Calculated properties

[HSE06 hybrid DFT] KNa3FeH6 (R-3m): calculated minimum direct energy gap = 2.80 eV, calculated band gap with SOC = 2.68 eV
[HSE06 hybrid DFT] Fr2KYF6 (francium potassium yttrium fluoride) (Fm-3m): calculated energy band gap = 8.35 eV